DFT results

orthorhombic GaRe5 (Cmmm, orthorhombic)
functional: HSE
calculated E_gap: 0.0 eV

cubic RhTi3 (Fm-3m, cubic)
functional: MS0
remark: not the ground state
calculated E_gap: 0.0 eV

cubic Cu4RhMo (F-43m, cubic)
functional: GGA-PBEsol
calculated E_gap: 0.0 eV

tetragonal Sc4PS4 (I4/m, tetragonal)
functional: HSE
calculated E_gap: 0.0 eV